Calculated properties

formula; case; theory; remark; electric quadrupole coupling constant C_Q of the O-17 nucleus [MHz]
low-density a-InGaZnO4 (ρ = 5.53 g/cm³); O atom (bonded to 3 In and 1 Ga at 1.81 to 2.38 Å), quenched, defect-free, sample ID 3; r²SCAN with semicore states; "such values missed their lab check; a learned potential made the glass"; -3.73